Simulation summary

Formula  Space group  Theory  m$_e$* [mₑ]
CsRbSb₂S₄  C2  vdW-DF-C09  0.65
Rb$_4$GeO$_4$  P-1  r²SCAN  0.40